Calculated properties

Mn3ZnC2 (space group P6_3/mmc, hexagonal), spin polarisation off by r²SCAN -> electronic DOS in a window of about ±0.4 eV centered on the Fermi energy 1.113 states/eV per atom, total energy relative to the ferromagnetically initialized calculation 699.4 meV per Mn atom
μ-Ta7Co6, under biaxial strain of +0.5% in the (0001) plane by GGA-PBEsol -> electronic DOS in a window of about ±0.4 eV centered on the Fermi energy 1.029 states/eV per atom, elastic strain energy 0.903 meV/atom, ⟨σ∥⟩ (tension positive) 2.237 GPa
KCoF3 (space group P4/mmm, tetragonal), under uniaxial strain of +1.5% in the [001] direction by r²SCAN (remark: doubtful) -> electronic DOS in a window of about ±0.4 eV centered on the Fermi energy 0.689 states/eV per atom, elastic strain energy 0.758 meV/atom
ZrCoSi (space group Pnma, orthorhombic) by mBEEF -> electronic DOS in a window of about ±0.4 eV centered on the Fermi energy 0.662 states/eV per atom
Sr6AgPt (space group P3, trigonal) by v2-sregTM -> electronic DOS in a window of about ±0.4 eV centered on the Fermi energy 0.812 states/eV per atom
NbCo5 (space group Cmmm, orthorhombic), spin polarisation off by GGA-PBEsol -> electronic DOS in a window of about ±0.4 eV centered on the Fermi energy 1.610 states/eV per atom, total energy with respect to the ferromagnetically initialised solution 39.23 meV per Co atom
Zr8Zn2GaPd (space group P422, tetragonal) by GGA-PBEsol -> electronic DOS in a window of about ±0.4 eV centered on the Fermi energy 1.189 states/eV per atom
ZrCrGaC (space group P3m1) by r²SCAN -> electronic DOS in a window of about ±0.4 eV centered on the Fermi energy 0.368 states/eV per atom, spin polarization near EF 18.91 %, maximum local spin moment 2.078 μ_B
LaCrO4 (space group I41/a), spins alternating (001) planes by GGA-PBEsol -> electronic DOS in a window of about ±0.4 eV centered on the Fermi energy 0.414 states/eV per atom, maximum local spin moment 0.853 μ_B, ΔE vs. ferromagnetic start 18.57 meV per Cr atom
VNi2Si3 (space group Ibam, orthorhombic) by v2-sregTM -> electronic DOS in a window of about ±0.4 eV centered on the Fermi energy 0.545 states/eV per atom
Ta5TiSi8 (space group Amm2, orthorhombic) by TASK -> electronic DOS in a window of about ±0.4 eV centered on the Fermi energy 0.347 states/eV per atom
SrIn6Zn4 (space group P-6m2, hexagonal) by HISS (remark: doubtful) -> electronic DOS in a window of about ±0.4 eV centered on the Fermi energy 0.342 states/eV per atom
Nb7Co6 μ phase, under uniaxial strain of +2% in the [1-100] direction by MS-B86bl -> electronic DOS in a window of about ±0.4 eV centered on the Fermi energy 1.007 states/eV per atom
Fe2Pt3Al (space group Cmmm), no spin by r²SCAN -> electronic DOS in a window of about ±0.4 eV centered on the Fermi energy 1.371 states/eV per atom
Sr2PtAuZn12 (space group I4/mmm, tetragonal) by r2SCAN+SOC -> electronic DOS in a window of about ±0.4 eV centered on the Fermi energy 0.422 states/eV per atom
CaV3O8 (space group C2/m, monoclinic) by GGA-PBEsol -> electronic DOS in a window of about ±0.4 eV centered on the Fermi energy 0.314 states/eV per atom, spin polarization near EF 83.28 %, maximum local spin moment 0.823 μ_B
L12 LuGa3 by HISS -> electronic DOS in a window of about ±0.4 eV centered on the Fermi energy 0.349 states/eV per atom
Pt7Ge4 (space group Imm2, orthorhombic) by BEEF-vdW -> electronic DOS in a window of about ±0.4 eV centered on the Fermi energy 0.346 states/eV per atom
IrMn (space group P4/mmm, tetragonal) by rVV10 -> electronic DOS in a window of about ±0.4 eV centered on the Fermi energy 1.043 states/eV per atom, maximum local spin moment 2.181 μ_B
Nb4O5 (space group P4_2/nmc, tetragonal), under biaxial strain of +1.2% in the (100) plane by GGA-PBEsol -> electronic DOS in a window of about ±0.4 eV centered on the Fermi energy 0.334 states/eV per atom, elastic strain energy 4.014 meV/atom, ⟨σ∥⟩ (tension positive) 4.756 GPa
V3Se (space group I-42m, tetragonal), under uniaxial strain of +1.5% in the [001] direction by HSE -> electronic DOS in a window of about ±0.4 eV centered on the Fermi energy 0.541 states/eV per atom
Pd8In2SnPbSb4 (space group Cmmm, orthorhombic) by r²SCAN -> electronic DOS in a window of about ±0.4 eV centered on the Fermi energy 0.454 states/eV per atom
LuCu2O4 (space group I4_1/a, tetragonal) by N12 -> electronic DOS in a window of about ±0.4 eV centered on the Fermi energy 0.387 states/eV per atom, spin polarization near EF 30.47 %, maximum local spin moment 0.217 μ_B
Mn2FeNi9 (space group P-3m1) by rVV10 -> electronic DOS in a window of about ±0.4 eV centered on the Fermi energy 0.939 states/eV per atom, spin polarization near EF -6.83 %, maximum local spin moment 3.195 μ_B